DFT results

ωB97M-V//ωB97X-D3(BJ) gives dissociative electron ionisation of an isolated MnCl molecule into Mn⁺, neutral Cl and 2 outgoing electrons (remark: not checked against measurements) a thermochemical threshold energy at 0 K of 10.89 eV. PBEsol + Boltzmann transport predicts that cubic Au3Cd (Pm-3m) (remark: the same calculation in r2SCAN missed its lab check) has an electron mean free path at 295 K, as ρλ over the phonon-limited resistivity of 15.7 nm and a current-weighted electron mean free path at 295 K of 16.4 nm. RPBE//rev-vdW-DF2 predicts that the reaction RuCp2* → Ru(Cp)* + (Cp)* on Ru(0001) precovered with 1.3 (Cp) per nm² (lateral cell area: 1.59 nm²) (remark: DFT didn't follow the whole path; the reactant is unbound in this method, so this means little) has an activation barrier from the adsorbed reactant of 2.15 eV. HSE06 on r2SCAN geometries gives a Ga atom (neighbours O at 1.87 and 1.87 Å; H at 1.68 Å; nearest metal Ga at 2.93 Å; 1.6 Å from the defect) with the most spin in its sphere at an O vacancy holding one H (charge 0; as H on metal; the missing O was bonded to 3 Ga; nearest metals Ga at 1.6 Å, Ga at 1.8 Å, Ga at 2.3 Å, Ga at 3.4 Å and Ga at 3.5 Å) in gallium zinc oxide (amorphous, 5 Ga per 1 Zn) (remark: a learned potential made the glass; this form is never the stable one in HSE06) a net s spin on the atom (in its PAW sphere) of 0.206 electrons, a net p spin on the atom (in its PAW sphere) of 0.133 electrons and a net d spin on the atom (in its PAW sphere) of 0.003 electrons. r2SCAN-D4//PBE0-D3(BJ) gives the gas-phase reaction SiCl3(NCO) → SiCl3 + NCO (remark: not checked against measurements) a bond dissociation enthalpy at 298 K of 469.4 kJ/mol. HSE06-D3//r2SCAN+rVV10 predicts that SiMe3(NMe2) adsorbed on bare Si(100), with buckled dimers (p(2×2)) (undissociated, 0.85 molecules/nm²) (remark: the same calculation in r2SCAN+rVV10 missed its lab check) has an adsorption energy (negative if bound) of -1.87 eV. PBE0-D3(BJ)/SMD//B3LYP-D4 with no outer waters gives [SnF3(OH)3]2- + HF = [SnF4(OH)2]2- + H2O (aqueous) (remark: not checked against measurements, and ωB97M-V/SMD's mean absolute error on binding constants is 8.1 log units) a log10 of the equilibrium constant at 25 °C of 9.3. DFT (r2SCAN) gives an O atom (bonded to 2 In and 2 Zn; 3.18 Å from the defect) at interstitial H (charge +1; as a hydroxyl; nearest metals In at 2.6 Å, Zn at 2.7 Å, In at 2.8 Å, Ga at 3.0 Å and In at 3.1 Å) in amorphous InGaZnO4 of low density (5.53 g/cm³) (remark: such values missed their lab check; a learned potential made the glass) a quadrupole coupling C_Q of ¹⁷O of 1.41 MHz and a field-gradient asymmetry η of 0.54. ωB97M-V/SMD//B3LYP-D4 gives the aqueous-phase scission of the Si-C linkage by HF in the Si(OH)3-CH3 cluster representing a low-κ SiCOH dielectric (3 additional explicit water molecules, 1 M etchant, associative mechanism) (remark: this method missed its lab check) a Gibbs energy of the reactant complex relative to the separated reactants (25 °C) of 21.0 kJ/mol, a Gibbs energy of the first transition state relative to the separated reactants (Si-F forms and H transfer, 25 °C) of 74.8 kJ/mol, a Gibbs energy of the intermediate relative to the separated reactants (adduct, 25 °C) of 68.3 kJ/mol, a Gibbs energy of the second transition state relative to the separated reactants (Si-C breaks and 2 H transfers, 25 °C) of 161.0 kJ/mol and a Gibbs energy of the product complex relative to the separated reactants (25 °C) of -87.5 kJ/mol. optB88-vdW//r2SCAN+rVV10 predicts that a full inhibitor layer of butanethiol (bound by BuSH + OH* → C4H9S* + H2O) on W native oxide, modeled as a-WO3 with 4.1 OH/nm² (1.46 nm² supercell, coverage of 4.1 molecules/nm²) (remark: r2SCAN+rVV10 missed its lab check on layers' densities and losses; one patch of a glass that a learned potential made; the full layer is unfavourable at 200 °C and 100 Pa; this layer may not form) has a mean reaction energy per molecule of -0.01 eV and a reaction energy of putting back the most weakly held molecule of 0.11 eV. DFT (r2SCAN) gives an isolated [010] nanowire with a diameter of 0.56 nm, made of orthorhombic TiSi (Pnma) (Ti3Si3 per period, 6 atoms in total) (remark: magnetic here, unlike the bulk, perhaps spuriously) a largest atomic magnetic moment of 1.10 μB, a lowest atomic magnetic moment (negative if opposed to the largest) of -0.25 μB and a net sum of the atomic magnetic moments (per 6-atom cell) of 1.39 μB. r2SCAN-D4//ωB97X-D3(BJ) predicts that the gas-phase ion-pair formation e⁻ + WO2F → WO2⁺ + F⁻ + e⁻ (remark: not checked against measurements) has a thermochemical threshold energy at 0 K of 11.77 eV. HSE06 on r2SCAN+rVV10 geometries gives monolayer H-MoTe2 on a polar monolayer of CuInP2S6 (√3×√3 on 1×1 cells, rotated by 30°, the polar layer strained to fit, as the polar layer's dipole switches from away from H-MoTe2 to toward it) (remark: not checked against measurements) a change in the valence band offset (H-MoTe2's edge minus the polar layer's) of -0.592 eV, a change in the conduction band offset (H-MoTe2's edge minus the polar layer's) of -0.666 eV and a change in the mean electrostatic potential at H-MoTe2's atoms relative to the polar layer's of 0.613 V. r2SCAN+rVV10 predicts that O-deficient orthorhombic Pca2_1 HfO2 with uncompensated vacancies on 1.56% of the O sites ((111) film at +2% biaxial strain, Hf32O63 cell, uniform polarization reversal with the polar and spacer layers swapping roles) (remark: another path to the same state is lower) has a volume per cation site (at the transition state) of 35.27 Å³ and a calculated band gap (at the transition state) of 2.17 eV. r2SCAN-D4/SMD//B3LYP-D4 predicts that the aqueous cleavage of the Si-O bond of Si(OH)2-O in the ring Si(OH)2O(SiH2O)2 (a cluster model of strained SiO2) by acid hydrolysis with H3O⁺ (3 further explicit waters, etchant at 1 mol/L, associative path) (remark: this method missed its lab check; probably too high, as the hydronium must stay beside the bond) has a Gibbs energy of the reactant complex relative to the separated reactants (25 °C) of 28.0 kJ/mol, a Gibbs energy of the first intermediate relative to the separated reactants (adduct, 25 °C) of 68.6 kJ/mol, a Gibbs energy of the second intermediate relative to the separated reactants (adduct, 25 °C) of 89.0 kJ/mol and a Gibbs energy of the product complex relative to the separated reactants (25 °C) of 29.2 kJ/mol. scalar-relativistic ωB97M-V gives an isolated pair of neutral Mg and Cd atoms (lowest electronic state found, head-on collision, by centre-of-mass energy) (remark: not checked against measurements) a distance of closest approach (at 1 eV) of 2.391 Å, a distance of closest approach (at 3 eV) of 2.027 Å, a distance of closest approach (at 10 eV) of 1.624 Å, a distance of closest approach (at 30 eV) of 1.299 Å, a distance of closest approach (at 100 eV) of 1.008 Å and a distance of closest approach (at 300 eV) of 0.757 Å.